DFT results

[TASK] an O vacancy near the interface of amorphous Al2O3 on amorphous SiO2, 1.2 Å into the amorphous Al2O3 from interface 1 (remark: one site in one model; shallow levels aren't counted; the defect moves or rebonds away from this site; includes a wider rearrangement of the stack; a lower structure may be missing): defect charge state with the Fermi level at the conduction band edge of amorphous Al₂O₃ = -2 e